DFT results

r2SCAN linear response, mean field predicts that Mn₃AsTe₂ (space group #166) (transition: Curie) has a mean-field Curie temperature by linear response of 600 K.

DFT-HSE06 gives MgOsSi (space group I4mm) a calculated band gap of 0.39 eV.

a fit to the RPA's screening (on r2SCAN's bands) predicts that ordered PbBr₀.₅Cl₁.₅ (space group #26) has an inverse range of the screening of 1.19 Å⁻¹.

r2SCAN+rVV10 predicts that VRb₂Cl₄F₂ (space group #12) has a density of 3.06 g/cm³, an energy above competing phases of -7 meV/atom and a cohesive energy of 3.91 eV/atom.

r2SCAN+rVV10 gives VOBr2 (space group Imm2) a volume of 21.1 Å³/atom.

r2SCAN+U predicts that Ta₂FeBa₃O₉ (space group #164) has a largest atomic moment of 3.51 μB, a magnetisation of 0.00 T and a lead of parallel spins over the best other order of -1 meV per magnetic atom.

DFT-r2SCAN predicts that Pt₃Mg₆Gd (space group #187) has a formation energy of -0.62 eV/atom.

DFT-r2SCAN gives MoSi2-type Al₂Os (spin-unpolarized) a shear modulus of 157 GPa and a Young's modulus of 376 GPa.